First-principles data

hydroxylated α-cristobalite SiO₂(101) (single silanols, 4.9 OH/nm²), adsorbed product of the step O-H* + Hf(OiPr)4 → O-Hf(OiPr)3* + iPrOH, coverage 0.61 per nm² by r2SCAN on r2SCAN+rVV10 geometries (remark: the product may have lower forms) => adsorbate-induced vacuum level shift relative to the adsorbate-free surface -0.51 eV
Si(100)-(2×1) with the dangling bond of every dimer atom saturated by one H, adsorbed product of the step Si-H* + BCl3 → Si-BCl2* + HCl, coverage 0.85 per nm² by r2SCAN on r2SCAN+rVV10 geometries (remark: the product may have lower forms) => adsorbate-induced vacuum level shift relative to the adsorbate-free surface 0.13 eV
pristine (0001) facet of α-phase Al₂O₃, intact adsorbed CF3COOH, coverage 0.73 per nm² by r2SCAN on r2SCAN+rVV10 geometries (remark: at best metastable, as a reacted form is lower; a bond of the surface opens) => adsorbate-induced vacuum level shift relative to the adsorbate-free surface 0.63 eV